First-principles data

| formula | space group | theory | remark | result |
|---|---|---|---|---|
| InTaS2 | P-6m2 | DFT-r2SCAN | - | phonon cut-off frequency ν_max 396 cm-1; ⟨ωph⟩ 207 cm-1; Debye temperature θD from the average phonon frequency 397 K; maximum phonon gap width Δω_max 104 cm-1; zero-point vibrational energy (ZPVE) 38.5 meV/atom; specific heat capacity at constant volume cV (T = 298 K) 0.249 J/g·K |
| BiAlS2 | C2/c | DFT-r2SCAN | - | phonon cut-off frequency ν_max 449 cm-1; ⟨ωph⟩ 213 cm-1; Debye temperature θD from the average phonon frequency 409 K; maximum phonon gap width Δω_max 0 cm-1; zero-point vibrational energy (ZPVE) 39.6 meV/atom; specific heat capacity at constant volume cV (T = 298 K) 0.298 J/g·K |
| V3O5 | P2/c | r²SCAN+U | - | phonon cut-off frequency ν_max 750 cm-1; ⟨ωph⟩ 390 cm-1; Debye temperature θD from the average phonon frequency 749 K; maximum phonon gap width Δω_max 27 cm-1; zero-point vibrational energy (ZPVE) 72.6 meV/atom; specific heat capacity at constant volume cV (T = 298 K) 0.634 J/g·K |
| Cs2NaMn(CN)6 | P21/c | DFT-r2SCAN | - | phonon cut-off frequency ν_max 2179 cm-1; ⟨ωph⟩ 474 cm-1; Debye temperature θD from the average phonon frequency 908 K; maximum phonon gap width Δω_max 1593 cm-1; zero-point vibrational energy (ZPVE) 88.1 meV/atom; specific heat capacity at constant volume cV (T = 298 K) 0.609 J/g·K |
| RhCaTeO₆ | P312 | DFT-r2SCAN | may be too low, without LO-TO splitting | phonon cut-off frequency ν_max 706 cm-1 |
| Ba₂AlNbO₆ (barium aluminum niobate) | Fm3̄m | DFT-r2SCAN | - | phonon cut-off frequency ν_max 761 cm-1; ⟨ωph⟩ 335 cm-1; Debye temperature θD from the average phonon frequency 642 K; maximum phonon gap width Δω_max 68 cm-1; zero-point vibrational energy (ZPVE) 62.2 meV/atom; specific heat capacity at constant volume cV (T = 298 K) 0.402 J/g·K |
| CaZrO₃ (calcium zirconium oxide) | R3̄ | DFT-r2SCAN | - | phonon cut-off frequency ν_max 695 cm-1; maximum ωLO(Γ) 695 cm-1; ⟨ωph⟩ 340 cm-1; Debye temperature θD from the average phonon frequency 651 K; maximum phonon gap width Δω_max 0 cm-1; zero-point vibrational energy (ZPVE) 63.2 meV/atom |
| K₂Ti₄O₉ (potassium tetratitanate) | C2/m | DFT-r2SCAN | - | phonon cut-off frequency ν_max 955 cm-1; maximum ωLO(Γ) 955 cm-1; ⟨ωph⟩ 363 cm-1; Debye temperature θD from the average phonon frequency 696 K; maximum phonon gap width Δω_max 0 cm-1; zero-point vibrational energy (ZPVE) 67.5 meV/atom |